According to the RPA on formation and cohesion (on r²SCAN's orbitals), boron subarsenide (B6As) (remark: from grey As) has a formation energy from exact exchange plus RPA correlation (EXX+RPA) of -0.22 eV atom⁻¹.

According to the RPA on formation and cohesion (on r²SCAN's orbitals), MnPt (platinum manganese) in P4/mmm, no. 123 (remark: from α-Mn) has a formation energy from exact exchange plus RPA correlation (EXX+RPA) of -0.729 eV atom⁻¹.

According to the RPA on formation and cohesion (on r²SCAN's orbitals), CaCuP in P6_3/mmc, no. 194 has a formation energy from exact exchange plus RPA correlation (EXX+RPA) of -0.94 eV atom⁻¹ and an atomisation energy per atom within the random phase approximation (RPA) of 3.65 eV atom⁻¹.

According to the RPA on formation and cohesion (on r²SCAN's orbitals), CaAuTl in Pnma has a formation energy from exact exchange plus RPA correlation (EXX+RPA) of -0.508 eV atom⁻¹ and an atomisation energy per atom within the random phase approximation (RPA) of 2.86 eV atom⁻¹.

According to the RPA on formation and cohesion (on r²SCAN's orbitals), La3PSe2 in Immm, no. 71 has a formation energy from exact exchange plus RPA correlation (EXX+RPA) of -2.02 eV atom⁻¹.

At the the RPA on formation and cohesion (on r²SCAN's orbitals) level, L10 CoPt (remark: from ferromagnetic hcp Co) shows a formation energy from exact exchange plus RPA correlation (EXX+RPA) of -0.117 eV atom⁻¹.

At the the RPA on formation and cohesion (on r²SCAN's orbitals) level, CaNiAs2 in Cmcm (remark: from grey As) shows a formation energy from exact exchange plus RPA correlation (EXX+RPA) of -0.68 eV atom⁻¹.

At the the RPA on formation and cohesion (on r²SCAN's orbitals) level, SrAl2As2O7 in R-3, no. 148 (remark: from grey As) shows a formation energy from exact exchange plus RPA correlation (EXX+RPA) of -2.61 eV atom⁻¹.